[r²SCAN] Mg2AgAu4In (R-3m): mean Bader effective charge Q_B of Mg = 1.64 e, mean Bader effective charge Q_B of Ag = 0.07 e, mean Bader effective charge Q_B of Au = -1.00 e, mean Bader effective charge Q_B of In = 0.67 e
[r²SCAN] InNi₂Ho₂ (Cmmm): mean Bader effective charge Q_B of Ho = 1.46 e, mean Bader effective charge Q_B of Ni = -1.03 e, mean Bader effective charge Q_B of In = -0.85 e